| Crystal | Space group | Case | Functional | Result |
|---|---|---|---|---|
| IrGaGe | No. 216 | constrained to the CoGaGe lattice | DFT-r2SCAN | average nearest-neighbor distance 2.419 Å; average distance from the Ir site to its 8 nearest neighbors 2.419 Å |
| Cs2KAlF6 | No. 225 | constrained to the Cs2KSbF6 lattice | DFT-HSE06 | average nearest-neighbor distance 2.278 Å; average distance from the Al site to its 6 nearest neighbors 1.858 Å |
| TeO3 | R-3c | -4.5% biaxial strain in the (11-20) plane, other dimensions held | DFT-r2SCAN | average nearest-neighbor distance 1.885 Å; minimum distance from O to its nearest neighbors 1.877 Å; maximum first-shell O–neighbour separation r_max 1.905 Å |
| BeZn3Te4 | P-43m | +3% biaxial strain in the (001) plane, other dimensions held | DFT-r2SCAN | average nearest-neighbor distance 2.596 Å; minimum distance from Be to its nearest neighbors 2.541 Å; maximum first-shell Be–neighbour separation r_max 2.541 Å |